Computed values

When Ga2Ti5As (Amm2) is calculated with r2SCAN, the elastic constant (C11) is 255 GPa, the elastic constant (C12) is 56.3 GPa, the elastic constant (C13) is 55.0 GPa, the elastic constant (C22) is 263 GPa, the elastic constant (C23) is 101 GPa and the elastic constant (C33) is 270 GPa.

We ran r2SCAN on Hf2Sc2C3 (C2/m) and found that its elastic constant (C44) is 112 GPa, its elastic constant (C55) is 101 GPa, its elastic constant (C66) is 128 GPa, its elastic constant (C15) is -1.9 GPa, its elastic constant (C25) is -3.0 GPa and its elastic constant (C35) is -7.0 GPa.

We ran r2SCAN on Y3Co7Ga2 (R-3m) and found that its elastic constant (C11) is 183 GPa, its elastic constant (C12) is 89.0 GPa, its elastic constant (C13) is 76.8 GPa, its elastic constant (C33) is 224 GPa, its elastic constant (C44) is 49.8 GPa and its elastic constant (C14) is 13.6 GPa.

We ran r2SCAN on δ-HgTi3 (Pm-3m) and found that its elastic constant (C11) is 133 GPa, its elastic constant (C12) is 106 GPa and its elastic constant (C44) is 83.3 GPa.